Formula & Symmetry & Theory & Calculated electronic band gap [eV] \\
\hline
Sr$_2$ZrTiN$_4$ (strontium zirconium titanium nitride) & P4mm & HSE06 & 2.00 \\